Calculated properties

compound  symmetry  functional  net magnetization [Bohr magnetons per atom]
K2AgCl3  P63/mmc  r2SCAN+rVV10  0.0